First-principles data

* VKP2O7 (P21/c): r2SCAN+U b-axis hole effective mass 28 m_e, hole effective mass mh* at 7° from the (001) normal 31 m_e
* Rb3In3RhO8 (R-3m): DFT-r2SCAN mh* (ab plane) 3.9 m_e, m*h,∥c 11 m_e
* CdBa2Se3 (Pnma): r2SCAN+rVV10 m*h,∥c 0.73 m_e, mh* (∥ a) 1.2 m_e, b-axis hole effective mass 3.1 m_e
* Ge3PO4F3 (R3): DFT-r2SCAN mh* (ab plane) 2.9 m_e, m*h,∥c 2.8 m_e
* HfP2S6 (P42/m): DFT-r2SCAN mh* (ab plane) 1.9 m_e, m*h,∥c 0.46 m_e
* AcIO5 (C2/c): DFT-r2SCAN effective mass of holes at 4° to the bc-plane normal 3.1 m_e, b-axis hole effective mass 4.8 m_e, valence-band hole effective mass at an angle of 4° to c 12 m_e
* MoTaMg2O6 (R3): r2SCAN+U mh* (ab plane) 12 m_e, m*h,∥c 28 m_e
* TiNa3F7 (Cm): DFT-r2SCAN b-axis hole effective mass 6.7 m_e, effective mass of holes at 16° to the bc-plane normal 7.2 m_e, valence-band hole effective mass at an angle of 16° to c 13 m_e
* RbSeH·H2O (Cmc21): r2SCAN+rVV10 mh* (∥ a) 1.3 m_e, m*h,∥c 2.5 m_e, b-axis hole effective mass 12 m_e
* CuLaCaTe2Se (Cmcm): r2SCAN+rVV10 m*h,∥c 0.53 m_e, mh* (∥ a) 0.94 m_e, b-axis hole effective mass 1.3 m_e
* C9H9N3O2S2 (P-1): r2SCAN+rVV10 effective mass of holes at an angle of 10° to [1−11] 3.5 m_e, effective mass of holes at an angle of 20° to [10−1] 4.8 m_e, effective mass of holes at an angle of 8° to [110] 11 m_e
* V2UNa3S6 (C2/m): DFT-r2SCAN b-axis hole effective mass 2.5 m_e, mh* normal to the bc plane 2.7 m_e, m*h,∥c 6.4 m_e
* TiMnSe3 (P21/m): r2SCAN+rVV10 effective mass of holes at an angle of 14° to [101] 0.94 m_e, b-axis hole effective mass 1.8 m_e, effective mass of holes at an angle of 8° to [10−1] 2.6 m_e
* Na2BiAsTe4 (P2/m): r2SCAN+rVV10 b-axis hole effective mass 0.44 m_e, hole effective mass at 5 degrees from the crystallographic a direction 0.96 m_e, hole effective mass mh* at 5° from the (001) normal 2.4 m_e
* post-perovskite sodium magnesium fluoride: DFT-r2SCAN m*h,∥c 2.4 m_e, mh* (∥ a) 8.2 m_e, b-axis hole effective mass 17 m_e
* Zr2YF11 (Ibam): DFT-r2SCAN mh* (∥ a) 7.5 m_e, b-axis hole effective mass 9.9 m_e, m*h,∥c 12 m_e